Calculated properties

Q: What does r²SCAN with HSE06 band edges give for a Cr atom occupying a Mg lattice site (CrMg) in post-perovskite magnesium metagermanate (remark: further charges may be stable)?
A: The ZPL position for electron capture by a center of charge +2 is 3.75 eV, the reorganization energy for electron capture by the q = +2 defect is 1.70 eV, the avg. phonon energy (e⁻ capture at q = +2) is 54 meV, the lower limit on the Huang–Rhys factor for electron capture by a center of charge +2 is 31.8, the classical electron capture barrier ΔEb (initial charge +2) is 0.62 eV and the luminescence band maximum for radiative capture of an electron by the defect with charge +2 is 2.05 eV.

Task: estimate the r²SCAN+U result for the (001) surface of CrVO4-type VPO4 (space group Cmcm) (ending in half a plane of V over O).
Answer: specific surface energy 1.14 J m-2

Q: What does r²SCAN+rVV10 with HSE06 band edges give for interstitial H in KNdS2 (space group R-3m) (in the growth that favours it most)?
A: The energy of defect formation with the Fermi level at the gap centre is 1.44 eV.

Task: estimate the r²SCAN result for the (103) surface of tetragonal Ba3Bi2O7 (space group I4/mmm, No. 139) (terminated by a half layer of O, with Ba beneath).
Answer: surface relaxation Δz of the outer O atoms (relative to the slab center, outward positive) -0.61 angstrom

Q: What does HSE06 give for a C atom occupying an As lattice site (CAs) in tetragonal Ta4Co5As5 (space group I-4, No. 82) (8g (0.09, 0.21, 0.75))?
A: The E(+1/0) - E_VBM is 0.67 eV, the donor ionization energy (+1/0) is 1.22 eV, the acceptor ionization energy (0/-1) is 1.41 eV and the E_CBM - E(0/-1) is 0.48 eV.

Task: estimate the r²SCAN result for the (10-10) surface of trigonal AgIrSbO6 (space group P-31c, No. 163) (terminated by a half layer of Ag2O4, with IrSb beneath).
Answer: magnetization integrated within the sphere around each topmost Ir atom 0.24 μ_B

Task: estimate the r²SCAN with HSE06 band edges result for an O self-interstitial (O_i) in tetragonal BaLa2PtO5 (space group P4/mbm, No. 127) (remark: further charges may be stable).
Answer: number of unpaired electrons (q = 0) 0.00, number of unpaired electrons (q = -1) 1 and number of unpaired electrons (q = -2) 0.00

Task: estimate the r²SCAN result for Zn on Sn's site next to Zn on Sn's site in rutile SnO2 (space group P42/mnm) (remark: the host may rearrange around Zn_Sn–Zn_Sn(-2)).
Answer: E(-2/-3) - E_VBM 1.11 eV